a-InGaZnO4, In atom (bonded to 5 O; 3.58 Å from the defect) at an O vacancy holding one H (charge -1; as H on metal; the missing O was bonded to 3 In and 1 Zn; nearest metals In at 1.7 Å, Zn at 1.7 Å, In at 2.1 Å, In at 2.5 Å and Ga at 3.6 Å)
functional: DFT (r2SCAN)
remark: not checked against measurements; a learned potential made the glass; it may ionize in a larger cell; metals trap two of the electrons, and in HSE06 such forms are almost never as stable as charge +1; without the cell's charged background, about 0.2 eV higher per unit of positive charge; with the core hole its sign may differ
initial-state In 1s core-level shift (CLS) from the mean In binding energy in the defect-free film: -0.40 eV
initial-state indium 1s core-electron binding energy minus that of the same atom without the defect: 0.01 eV

amorphous oxide with a metal composition of In:Ga:Zn = 1:1:2, O atom (bonded to 1 Ga and 3 Zn; 2.58 Å from the defect) at interstitial H (charge +1; as a hydroxyl; nearest metals Ga at 2.4 Å, Zn at 2.5 Å, Ga at 2.7 Å, Zn at 2.8 Å and In at 2.9 Å)
functional: DFT (r2SCAN)
remark: such values missed their lab check; a learned potential made the glass
¹⁷O C_Q: -2.02 MHz
asymmetry parameter η of the electric field gradient tensor: 0.31

diamond cubic elemental silicon (space group Fd-3m), titanium interstitial (Ti(i)), charge 0, spin 1, about C3v symmetry, nucleus: Si with 4 Si at 2.33 to 2.44 Å and 1 Ti at 2.43 Å, 2.43 Å from the atom with the most spin
functional: r2SCAN on HSE06 geometries
remark: the ground state is unsure
Voronoi spin population of the atom: 0.027 electrons

chromium disilicide (CrSi2) (space group P6222), C40, tension ∥ [10-10], all other σij = 0
functional: RPBE
remark: not checked against measurements
engineering tensile strain at peak stress: 15 %

zirconium disilicide (ZrSi2) (space group Cmcm), indium incorporated on the silicon sublattice (In(Si)), most favorable crystallographically distinct site
functional: optB86b-vdW on r2SCAN geometries
remark: not checked against measurements
heat of solution of indium (references: bulk In and bulk Si): 0.74 eV

H-covered Ge(001)-2×1, reaction SnCl2(g) + H* → SnHCl2* (insertion in a surface bond) at a surface Ge atom, 2.56 nm² cell
functional: transition-state theory on HSE06-D3(BJ)//r2SCAN+rVV10 with a ωB97M-V cluster correction
remark: not checked against measurements; a lower path may exist
log10 r (r in s⁻¹ per free site), from the gas phase at 1 Torr and 300 °C: -5.9
log10 r (r in s⁻¹ per free site), from the gas phase at 1 Torr and 400 °C: -4.8
log10 r (r in s⁻¹ per free site), from the gas phase at 1 Torr and 500 °C: -3.9
log10 of the surface reaction rate constant in s⁻¹, starting from the adsorbed state, at 300 °C: -0.9
log10 of the surface reaction rate constant in s⁻¹, starting from the adsorbed state, at 400 °C: 1.2
log10 of the surface reaction rate constant in s⁻¹, starting from the adsorbed state, at 500 °C: 2.7

non-crystalline In-Zn oxide of metal composition In:Zn = 5:1, O atom (bonded to 4 In; 2.58 Å from the defect) at an O vacancy (charge +2; the missing O was bonded to 3 In; nearest metals In at 2.3 Å, In at 2.5 Å, In at 3.2 Å, In at 3.6 Å and In at 3.7 Å)
functional: HSE06 on r2SCAN geometries
remark: such values missed their lab check; a learned potential made the glass; includes a lasting rearrangement of the glass
¹⁷O C_Q: 2.86 MHz

near-interface Si dangling bond with two Si and one Ge back-bonds at SiO2 on Si-strained Si0.5Ge0.5(001), 0.8 Å into the Si0.5Ge0.5 from interface 2, total charge 0, reaction: Si• + HCl → Si-Cl + H
functional: r2SCAN+rVV10
remark: one path at one site in one model; a route with other bond changes is lower; the released atom ends up bonded, not free; more than one step, with one saddle converged; not checked against measurements
ETS relative to neutral DB + HCl(g): 1.30 eV